Simulation summary

Task: estimate the r2SCAN meta-GGA result for the (100) tetragonal CdHg2ZnS4 surface [I-42m, #121] (5.7 Å thin film).
Answer: electron affinity χ 4.86 eV

Task: estimate the GGA-PBEsol result for the (11-20) surface of GdPtP [P-6m2] (6.2 Å film).
Answer: work function φ 3.97 eV

Task: estimate the PET-OMat-S (machine-learned potential) result for tetragonal RuCo4In2Ga [I4mm, #107].
Answer: V/N 13.9 Å³ per atom

Task: estimate the MS-PBEl result for an iridium atom occupying a gallium lattice site (Ir_Ga) in L12 Fe3Ga (1-in-8 replacement).
Answer: electronic density of states near the Fermi level (within about 0.4 eV) 0.625 states/eV per atom, spin polarization P close to the Fermi level -31.25 %, total spin moment ms of the cell 58.63 μB and largest local spin magnetic moment μ_spin 2.507 μB

Q: What does r2SCAN meta-GGA give for the (110) tetragonal V2Pt3 surface [I4/mmm, #139] (3.8 Å thin film)?
A: The average nearest-neighbor distance ⟨dNN⟩ is 2.520 Å, the distance between the top and bottom atomic planes of the slab is 1.910 Å and the minimum distance between any two atoms is 2.500 Å.

Task: estimate the WC result for a neutral titanium-on-tantalum antisite defect (Ti_Ta) in orthorhombic HfTi2TaN4 [Pmm2, #25] (32-site supercell, all Δμ = 0 relative to the elemental phases) (remark: doubtful: it includes the strain energy of another functional's geometry).
Answer: formation enthalpy -1.02 eV

Task: estimate the GGA-PBEsol result for a neutral Ca-on-Co antisite in CaCoC2O6 [R-3] (40-atom cell, from the pure elements).
Answer: formation enthalpy -5.66 eV

Q: What does GGA-PBEsol give for the (110) tetragonal ordered Hf0.5Zr1.5Pd surface [P4mm, #99] (4.7 Å thin film)?
A: The electronic density of states near the Fermi level (within about 0.2 eV) is 1.194 states/eV per atom.

Task: estimate the r2SCAN meta-GGA result for WRh3 [P63/mmc].
Answer: electronic density of states near the Fermi level (within about 0.2 eV) 0.727 states/eV per atom

Task: estimate the r²SCAN+D3(BJ) result for Pb substituting for Sn (site 2 of 2) in ZrTiSn2Se8 [P3m1] (1 in 6).
Answer: substitution energy E_sub 1.09 eV

Task: estimate the r²SCAN+rVV10 result for a hafnium atom occupying a zirconium lattice site (Hf_Zr) in cubic Laves phase ZrCo2 (1-in-8 replacement).
Answer: substitution energy E_sub -0.14 eV

Task: estimate the PBE0 result for the neutral aluminum vacancy (V_Al) in tetragonal InAl2BN4 [P-42m, #111] (64 atoms/cell).
Answer: calculated widest DOS gap near the Fermi level EF 1.280 eV, calculated E_gap (HOMO-LUMO) 1.031 eV, total spin moment ms of the cell 3 μB and largest local spin magnetic moment μ_spin 0.436 μB

Q: What does r²SCAN+SOC give for the (110) tetragonal Sc5RhAu4 surface [P4/mmm, #123] (9.4 Å thin film) (remark: doubtful: it includes the strain energy of another functional's geometry)?
A: The surface energy per unit area is 1.22 J m⁻².

Q: What does GGA-PBEsol give for the neutral fluorine vacancy (V_F) (site 3 of 3) in triclinic PdGaF6 [P-1, #2] (32-site supercell, all Δμ = 0 relative to the elemental phases)?
A: The formation enthalpy is 2.24 eV.

Q: What does HSE06 hybrid DFT give for hexagonal Y3CuGeS7 [P63, #173]?
A: The a-axis lattice constant is 9.842 Å and the unit-cell edge length c is 5.812 Å.
As measured, Y3CuGeS7 (P63) has a = 9.835, c = 5.765 Å (hexagonal).

Q: What does HSE06 hybrid DFT give for the (001) tetragonal RuNbO4 surface [P-421m, #113] (11.5 Å thin film) (remark: doubtful: it includes the strain energy of another functional's geometry)?
A: The surface energy per unit area is 1.76 J m⁻².

Task: estimate the r2SCAN meta-GGA result for a neutral Sn-on-Al antisite in La3CoAl3Sn2 [P31m] (27-atom cell).
Answer: electronic density of states near the Fermi level (within about 0.4 eV) 0.450 states/eV per atom, spin polarization P close to the Fermi level 12.49 %, total spin moment ms of the cell 2.576 μB and largest local spin magnetic moment μ_spin 1.183 μB

Task: estimate the HSE06 hybrid DFT result for the (001) tetragonal Sr8Ag surface [I4/mmm, #139] (8.8 Å thin film) (remark: doubtful: the k-mesh, or the interpolation on it, may be too coarse).
Answer: work function φ 2.62 eV

Task: estimate the HSE06 hybrid DFT result for the (100) tetragonal RhPd2Cu5 surface [I4/mmm, #139] (7.6 Å thin film).
Answer: calculated bandgap energy 0.00 eV

Q: What does r2SCAN meta-GGA give for the (110) tetragonal ordered IrIn0.2Ga0.8 surface [P4/mmm, #123] (4.2 Å thin film)?
A: The calculated bandgap energy is 0.00 eV.

Q: What does r2SCAN meta-GGA give for Bi substituting for As in Sr2CaNAs [Imma] (1 in 8)?
A: The substitution energy E_sub is 0.40 eV.

Task: estimate the RS-DDH result for a barium atom occupying a rubidium lattice site (Ba_Rb) (next to 2 Br and 4 Cl) in tetragonal ordered RbCl0.75Br0.25 [I4/mmm, #139] (1-in-16 replacement).
Answer: largest local spin magnetic moment μ_spin 0.021 μB

Q: What does GGA-PBEsol give for the (100) surface of CaRuCuSi2 [I-4m2] (9.9 Å film)?
A: The electronic density of states near the Fermi level (within about 0.2 eV) is 0.498 states/eV per atom.

Task: estimate the r2SCAN meta-GGA result for a cadmium atom occupying a magnesium lattice site (Cd_Mg) in double perovskite MgLa2GeO6 (1-in-4 replacement) (remark: doubtful: two programs disagree under PBEsol).
Answer: substitution energy E_sub 4.56 eV

Q: What does PET-OMat-S (machine-learned potential) give for orthorhombic TaIr5 [Cmmm, #65]?
A: The enthalpy of formation is -0.41 eV per atom.

Task: estimate the GGA-PBEsol result for a neutral aluminum-on-selenium antisite defect (Al_Se) (site 1 of 4) in orthorhombic GaAl4Se7 [Pmn21, #31] (24-site supercell, all Δμ = 0 relative to the elemental phases).
Answer: formation enthalpy 1.48 eV

Q: What does GGA-PBEsol give for the (100) tetragonal BaCuGe3 surface [I4mm, #107] (4.5 Å thin film)?
A: The electronic density of states near the Fermi level (within about 0.2 eV) is 0.593 states/eV per atom.

Task: estimate the r2SCAN meta-GGA result for the neutral cobalt vacancy (V_Co) in orthorhombic W3CoB3 [Cmcm, #63] (42 atoms/cell).
Answer: mean outward NN displacement Δr around the defect -0.022 Å and maximum atomic displacement in the host lattice 0.055 Å

Q: What does HISS give for a silicon atom occupying a germanium lattice site (Si_Ge) in rhombohedral Mg2YCu2Ge2 [R-3m, #166] (1-in-14 replacement)?
A: The electronic density of states near the Fermi level (within about 0.4 eV) is 0.157 states/eV per atom.

Task: estimate the GGA-PBEsol result for orthorhombic BaScAuTe3 [Cmcm, #63].
Answer: B0 44 GPa

Q: What does HSE06 hybrid DFT give for the (100) tetragonal AgHg2AlS4 surface [I-42m, #121] (14.4 Å thin film)?
A: The electron affinity χ is 4.97 eV.

Task: estimate the HSE06 hybrid DFT result for the (010) monoclinic Sc3In2Se6 surface [C2/m, #12] (11.5 Å thin film).
Answer: work function φ 5.09 eV